Compound	Space group	System	Functional	Remark	Result
Mg3ZnCd2S3Se3	Cm	-	r2SCAN	-	smallest first-neighbour distance of sulfur 2.366 Å; longest center-to-vertex distance in the S coordination polyhedron 2.579 Å
ordered WSe1.75S0.25	Cm	-	PBE+D3(BJ)	-	smallest first-neighbour distance of sulfur 2.410 Å; longest center-to-vertex distance in the S coordination polyhedron 2.417 Å
Sn4S2SeTe	Pm	-	rev-vdW-DF2	-	smallest first-neighbour distance of sulfur 2.619 Å; longest center-to-vertex distance in the S coordination polyhedron 2.712 Å
ordered SnS0.5Se1.5	Pm	-	PBE+D3(BJ)	-	smallest first-neighbour distance of sulfur 2.611 Å; longest center-to-vertex distance in the S coordination polyhedron 2.617 Å
Pd2TeSeS2	Pc	-	r2SCAN	-	smallest first-neighbour distance of sulfur 2.263 Å; longest center-to-vertex distance in the S coordination polyhedron 2.427 Å
HfZrTi2S8	Pm	-	PBEsol	-	smallest first-neighbour distance of sulfur 2.395 Å; longest center-to-vertex distance in the S coordination polyhedron 2.796 Å
HgMnS2	Cm	-	PBE	-	smallest first-neighbour distance of sulfur 2.384 Å; longest center-to-vertex distance in the S coordination polyhedron 2.577 Å
PbSO3	P21/m	-	PBEsol	-	smallest first-neighbour distance of sulfur 1.539 Å; longest center-to-vertex distance in the S coordination polyhedron 1.543 Å
K2Hg3Ge2S8	C2	-	PBEsol	-	smallest first-neighbour distance of sulfur 2.183 Å; longest center-to-vertex distance in the S coordination polyhedron 2.441 Å
In6Te2Se3S	Cm	-	PBE+D3(BJ)	-	smallest first-neighbour distance of sulfur 2.546 Å; longest center-to-vertex distance in the S coordination polyhedron 2.581 Å
CdMnSSe	Cm	-	PBEsol	-	smallest first-neighbour distance of sulfur 2.376 Å; longest center-to-vertex distance in the S coordination polyhedron 2.546 Å
Sb4S4BrI3	Pm	-	PBE+D3(BJ)	-	smallest first-neighbour distance of sulfur 2.504 Å; longest center-to-vertex distance in the S coordination polyhedron 2.687 Å
Nb2WMoS8	Cm	-	PBE+D3(BJ)	-	smallest first-neighbour distance of sulfur 2.407 Å; longest center-to-vertex distance in the S coordination polyhedron 2.467 Å
ordered CdS0.75Se0.25	Cm	-	PBE	-	smallest first-neighbour distance of sulfur 2.565 Å; longest center-to-vertex distance in the S coordination polyhedron 2.593 Å
NaAu3S2	C2/m	-	r2SCAN	-	smallest first-neighbour distance of sulfur 2.311 Å; longest center-to-vertex distance in the S coordination polyhedron 2.338 Å
TiSn3S4Se4	C2/m	-	r2SCAN	-	smallest first-neighbour distance of sulfur 2.446 Å; longest center-to-vertex distance in the S coordination polyhedron 2.601 Å
BiSb3S6	-	two-dimensional structure, in-plane ε_xx = ε_yy = +0.8%	LDA	doubtful	smallest first-neighbour distance of sulfur 2.527 Å
Hf2ZrS6	C2/m	-	PBE+D3(BJ)	-	smallest first-neighbour distance of sulfur 2.534 Å; longest center-to-vertex distance in the S coordination polyhedron 2.558 Å
In2GaSeS3	P3m1	+4.5% [11-20] uniaxial strain	r2SCAN+D3(BJ)	doubtful	smallest first-neighbour distance of sulfur 2.320 Å
TaVS5	Pm	-	PBEsol	-	smallest first-neighbour distance of sulfur 2.208 Å; longest center-to-vertex distance in the S coordination polyhedron 2.386 Å
MnPS3	C2/m	-	r2SCAN+rVV10	-	smallest first-neighbour distance of sulfur 2.025 Å; longest center-to-vertex distance in the S coordination polyhedron 2.026 Å
Zn2Si2S3Te3	C2/m	-	PBE	-	smallest first-neighbour distance of sulfur 2.202 Å; longest center-to-vertex distance in the S coordination polyhedron 2.720 Å
ordered Hf0.75Zr0.25S2	C2/m	-	PBE+D3(BJ)	-	smallest first-neighbour distance of sulfur 2.539 Å; longest center-to-vertex distance in the S coordination polyhedron 2.556 Å
Ti2SnMoS8	C2/m	-	PBEsol	-	smallest first-neighbour distance of sulfur 2.397 Å; longest center-to-vertex distance in the S coordination polyhedron 2.620 Å